Simulation summary

1. diffusion of the interstitial N along the Σ5 (210)[001] symmetric tilt grain boundary in CsCl-type NiAl: PBEsol (remark: not checked against measurements) segregation energy from the same defect in bulk NiAl (negative if bound) -1.58 eV